compound, system, functional, spin-squared expectation value ⟨S²⟩ at 2.2 Å
isolated neutral Br–Mo atom pair, "lowest electronic state found, spin-unrestricted", scalar-relativistic r2SCAN, 8.77